Computed values

amorphous phase of In-Ga-Zn-O with 5:1:3 cation stoichiometry, H atom (neighbours Zn at 1.74 Å (which has 3 O), In at 1.89 Å (5 O); nearest O at 2.59 and 2.61 Å) at an O vacancy holding two H (charge 0; as two H on metals; the missing O was bonded to 3 In and 1 Zn; nearest metals In at 2.0 Å, In at 2.5 Å, Zn at 2.5 Å, In at 2.7 Å and In at 2.8 Å) by HSE06 on r2SCAN geometries (remark: such values missed their lab check, which had only other elements; a learned potential made the glass; includes a lasting rearrangement of the glass) => nuclear quadrupole coupling constant C_Q of ²H 0.052 MHz, quadrupole asymmetry parameter η 0.42
Cu2O(100) with 5.6 bridging OH per nm² (a model of copper's native oxide), reaction HfCl4 → HfCl3* + Cl* at a full inhibitor layer of 3-hexyne (bound by hexyne + H* → C6H11*; 2.8 per nm²), less one molecule per cell,, 1.43 nm² cell, gas at 10 Pa by transition-state theory on rev-vdW-DF2//r2SCAN+rVV10 (remark: not checked against measurements; from a constrained structure, not a true saddle; with estimated vibrations) => common logarithm of the forward reaction rate coefficient (per second, from the adsorbed state) at 250 °C 11.2
wurtzite ZnO with Li on 8.33% of the cation sites and B on 8.33% of the cation sites, stress-free, one quasi-random Zn40Li4B4O48 cell, single domain by HSE06 (remark: the same calculation in r2SCAN+rVV10 missed its lab check) => piezoelectric modulus d$_{33}$ 10.4 pm/V, piezoelectric modulus d$_{31}$ -4.5 pm/V, piezoelectric modulus d$_{15}$ -8.6 pm/V, d$_{33}$,f of a substrate-clamped film along the c axis 6.63 pm/V
a free-standing (110) film of 8 cation layers cut from monoclinic (P21/c) Hf0.5Zr0.5O2, Hf and Zr in alternate planes, with 1 × (O replaced by NH) on each face per 38 Å² cell by r2SCAN+rVV10 (remark: not checked against measurements; sensitive to the arrangement of H; the k-mesh can miss a band edge) => E$_{vac}$ − E$_{CBM}$(bulk) at the surface with the higher vacuum level 1.56 eV, depth of the bulk conduction band minimum below vacuum on the lower-vacuum-level side 1.51 eV
the gas-phase reaction InCl3(thf) → InCl3 + THF, thf: tetrahydrofuran by a collision-limit estimate on CCSD(T)//PBE0-D3(BJ) (remark: not checked against measurements) => upper bound on log10(k∞/s⁻¹) at 200 °C 5.3, upper bound on log10(k∞/s⁻¹) at 300 °C 7.5, upper bound on log10(k∞/s⁻¹) at 400 °C 9.1
MoOCl$_4$ adsorbate on a distorted, bare cubic TaN(100) slab, adsorbed as the whole molecule, 0.65 per square nanometre by r2SCAN+rVV10 (remark: this method missed its lab check; partly dissociated, with a bond stretched by over 18%; the thin slab distorts; the surface is metastable, as it has a lower form; at best metastable, as a reacted form is lower in r2SCAN+rVV10) => adsorption energy E$_{ads}$ (negative = exothermic) -7.55 eV
La_Zr–V_O complex at the 180° (010) domain wall in orthorhombic Pca2_1 ZrO$_2$, Pbca-type DW (tetragonal-mode reversal, no polar-layer shift), charge state +1, complex at (0, 0, 0) and (0.25, -0.25, 0.25) of the nonpolar parent, 3-coordinate O site, 54 Å² of DW per complex, DW migration with O crossing the cation plane by r2SCAN+rVV10 (remark: not checked against measurements; the defect's form is only metastable; uncorrected for its images' field, which can attract the wall) => energy barrier for the DW to step through the point defect, easy direction of motion 0.647 eV, barrier to the wall stepping through the defect in the less favourable direction 0.823 eV, ΔE$_{barrier}$ for the DW to pass the defect, overall, easier direction 0.818 eV, overall barrier to wall passage through the defect, higher-barrier direction 0.891 eV
aqueous conversion of [Pb(SO4)(H2O)3] (pyramidal, with the ion at the apex, singlet, ligand bound by 1 sulfuryl O) to [Pb(SO4)(H2O)4] (square pyramidal, singlet, ligand bound by 1 sulfuryl O), balanced by liquid water; ligand, in any protonation state: sulfate by ωB97M-V/SMD//B3LYP-D4 with 12 explicit outer waters and a learned potential's vibrations (remark: not checked against measurements; unsure by about 10 kJ/mol) => ΔG° at 25 °C 0.0 kJ/mol
B1 MgO, Mg-site Al, q = +1, n$_{def}$ = 1 × 10²⁰ cm⁻³, no scattering by free carriers by HSE06 (partly with r2SCAN force constants) + T-matrix and Boltzmann transport (remark: the same calculation in r2SCAN missed its lab check on dopants that give free carriers) => average inverse relaxation time for phonon-defect scattering at 2 THz (mass term only) 0.0011 ns⁻¹, average inverse relaxation time for phonon-defect scattering at 3 THz (mass term only) 0.0064 ns⁻¹, average inverse relaxation time for phonon-defect scattering at 4 THz (mass term only) 0.023 ns⁻¹, average inverse relaxation time for phonon-defect scattering at 6 THz (mass term only) 0.19 ns⁻¹, average inverse relaxation time for phonon-defect scattering at 8 THz (mass term only) 2.2 ns⁻¹, average inverse relaxation time for phonon-defect scattering at 12 THz (mass term only) 1.2 ns⁻¹
reaction chain-C6* → CCCC* + C2* on Al-terminated θ-CuAl2(001), chain-C6: a chain of bare carbon atoms by rev-vdW-DF2 (remark: the surface itself rearranges) => C···C distance in the TS, breaking bond 2.09 Å, absolute value of the transition-state imaginary frequency, frozen slab 332 1/cm, net Bader charge on the adsorbate in the activated complex -5.26 e, change in forward activation energy on including zero-point energy -0.07 eV
amorphous-phase InGaZnO$_4$, In atom (neighbours O at 2.09, 2.14 and 2.17 Å; H at 2.25 Å; nearest metal Zn at 2.79 Å; 1.63 Å from the defect) with the most spin in its sphere at an O vacancy holding one H (charge 0; as H on metal; the missing O was bonded to 1 In and 3 Zn; nearest metals In at 1.6 Å, Zn at 2.2 Å, Zn at 2.3 Å, Zn at 3.0 Å and In at 3.2 Å) by LAK on r2SCAN geometries (remark: not checked against measurements; a learned potential made the glass; it may ionize in a larger cell; the isotropic part lacks core polarization; this form is never the stable one in HSE06) => A$_{iso}$(¹¹⁵In) 4251 MHz, principal ¹¹⁵In hyperfine coupling constant of least magnitude 4173 MHz, principal value of A(¹¹⁵In) with the second-largest magnitude 4178 MHz, principal hyperfine parameter A$_{ii}$ of ¹¹⁵In (largest in magnitude) 4401 MHz
α-cristobalite SiO2(101) with 4.9 F per nm², etch step (*O)SiF3 + FNO(g) → *ONO + SiF4(g) (FNO breaking the last Si-O back bond; once the site has reacted with 2 HF), 1.63 nm² cell by RPBE//r2SCAN+rVV10 (remark: r2SCAN+rVV10 missed its lab check on barriers; a lower path may exist) => activation energy from the adsorbed state 1.12 eV, barrier height relative to the separated reactants 1.07 eV, backward barrier from the surface-bound products 1.04 eV
Si(100)-(2×1) passivated with one F per dimer atom (two per dimer), etch step F2(g) → F (on a further Si and a further Si) + F (on a further Si), with the surface's Si-Si parted (the first reaction of F2 near the Si-Ge back bond of (*Ge)SiF3; once the site has reacted with 2 F2; Ge in place of two of the site's Si neighbours), 1.18 nm² surface cell by transition-state theory on r2SCAN+rVV10 (remark: this method missed its lab check on barriers; another bond may react more easily; the saddle may be that of another motion) => log10(rate/s⁻¹) per free site, from the gas at 1 Torr and 25 °C 4.6, log10(rate/s⁻¹) per free site, from the gas at 1 Torr and 250 °C 4.0, log10(rate/s⁻¹) per free site, from the gas at 1 Torr and 600 °C 3.8, log10 of the rate constant (s⁻¹) from the adsorbed state at 25 °C 11.3, log10 of the rate constant (s⁻¹) from the adsorbed state at 250 °C 11.6
H at the Σ11 (113)[1-10] symmetric tilt grain boundary in fcc Al, interstitial, 7.56 solute atoms per nm² by r2SCAN => shortest H-Al contact 1.78 Å, extra boundary-normal displacement of the grains compared with the clean boundary (positive = expansion) 0.21 Å
NbPd$_2$ (space group Immm, No. 71) by r2SCAN with spin–orbit coupling (remark: not checked against measurements) => ballistic conductance per unit area across the (001) plane 0.587 ×10¹⁵ S/m², ballistic conductance per unit area across the (100) plane 1.06 ×10¹⁵ S/m², ballistic conductance per unit area across the (010) plane 0.921 ×10¹⁵ S/m², ballistic conductance per unit area across the (110) plane 1.03 ×10¹⁵ S/m², ballistic conductance per unit area across the (101) plane 1.04 ×10¹⁵ S/m², ballistic conductance per unit area across the (011) plane 0.872 ×10¹⁵ S/m²
the gas-phase dissociative ionization e⁻ + HfH(NMe2)3 → HfH(NMe2)2⁺ + NMe2 + 2 e⁻ by ωB97M-V//ωB97X-D3(BJ) (remark: not checked against measurements) => thermodynamic energy threshold E$_{thr}$ at 0 K 10.04 eV